Within vdW-DF-cx, the Be3ZnS2Te2 (11-20) surface (R3m) (3.8 Å thick film) is found to have a calculated energy gap of 3.28 eV.
C40 TaGe2 was studied in DFT-LDA, where its average DOS within approximately ±0.4 eV of the Fermi level equals 0.329 states/eV per atom.
Within vdW-DF2, the (100) surface of BaZnPF (P4/nmm) (6.3 Å film) is found to have a surface energy per unit area of 0.76 J m⁻².
Within GGA-PBEsol, Pt3Si2 (Cmcm) is found to have an average DOS within approximately ±0.4 eV of the Fermi level of 0.323 states/eV per atom.